Calculated properties

| Compound | Case | Functional | Remark | C_Q (e²qQ/h) of ¹¹⁵In [MHz] | EFG asymmetry parameter η |
|---|---|---|---|---|---|
| low-density amorphous structure of InGaZnO4 at 4.75 grams per cubic centimetre | In atom (bonded to 5 O; 3.05 Å from the defect) at an O vacancy holding one H (charge -1; as H on metal; the missing O was bonded to 2 In, 1 Ga and 1 Zn; nearest metals Zn at 2.1 Å, Ga at 2.2 Å, In at 2.6 Å, Ga at 3.2 Å and In at 3.2 Å) | DFT (r2SCAN) | such values missed their lab check, which had only other elements; a learned potential made the glass; it may ionize in a larger cell; metals trap two of the electrons, and in HSE06 such forms are almost never as stable as charge +1; includes a lasting rearrangement of the glass | -117 | 0.67 |